At the PBEsol on r2SCAN+rVV10 geometries level, TiO₂ in the rutile structure with Ti partially replaced by Al and Mo (2 and 1, respectively, in 16 formula units) (minimum-energy configuration among those examined, no residual stress, sp. gr. Cm, rutile parent-cell axes (a ≤ b)) (remark: not checked against measurements) shows a mean Z*_aa(Mo) of 8.36 e, an average Z*_bb(Mo) of 8.36 e, a mean molybdenum Born dynamical charge along c of 7.78 e, a mean Z*_aa(O) of -2.89 e, an average Z*_bb(O) of -2.89 e and a mean oxygen Born dynamical charge along c of -3.46 e.